Simulation summary

HSE06 run on N-on-O substitutional defect near the amorphous Al2O3/amorphous InGa3Zn2O8 heterointerface, 1.8 Å into the amorphous Al2O3 from interface 1, at a site bonded to 2 Al + 1 Ga, Fermi level at the VBM of amorphous InGa3Zn2O8, against N2 molecules and O2 molecules (remark: one site in one model; not checked against measurements) finished: ΔE_f, charge state +1 = 2.87 eV, ΔE_f, charge state 0 = 4.80 eV, ΔE_f, charge state -1 = 7.26 eV
r2SCAN with a full core hole run on amorphous 3:1:1 indium-gallium-zinc oxide, O atom (neighbours Zn at 1.94 Å (which has 4 O), Zn at 1.96 Å (4 O), In at 2.09 Å (6 O), In at 2.29 Å (5 O)), quenched structure 6, no defects, broadening of 1 eV, energy axis shifted so the ZnO peak matches experiment (remark: such values missed their lab check; a learned potential made the glass) finished: photon energy at which the O K-edge absorption cross section first reaches 0.25 Mb = 531.79 eV, centroid energy of the O K-edge absorption spectrum between 528 and 548 eV = 538.63 eV, energy position of peak 1 of 4 in the O K-edge X-ray absorption near-edge structure = 534.3 eV, photon energy of O K-edge absorption peak 2 of 4 = 537.9 eV, O K-edge photoabsorption peak location (no. 3 of 4) = 542.4 eV, location of the 4th of 4 maxima in the O K-edge absorption cross-section = 545.0 eV
r2SCAN+rVV10 run on hydroxylated bixbyite Y2O3(111) with 3.1 bridging OH/nm², reaction O-H* + AlMe3 → O-AlMe2* + CH4 (first ligand exchange), periodic surface cell, 1.94 nm² finished: ZPE contribution to the surface reaction barrier E_a, referenced to the adsorbed reactant = -0.11 eV, ZPE contribution to the saddle-point energy relative to the separated reactants = -0.08 eV, zero-point correction to E_ads before reaction = 0.04 eV, ΔE_ZPE of the overall reaction, from separated reactants to separated products = 0.00 eV
r2SCAN+rVV10 run on ZrF4(100) in the β phase, reaction Zr(OH)* + 3 F* → Zr vacancy + ZrF3(OH)(g) at a top Zr atom (originally bonded to 6 F), 1.54 nm^2 surface supercell (remark: not checked against measurements) finished: desorption energy (E_des) of the etch product = 3.71 eV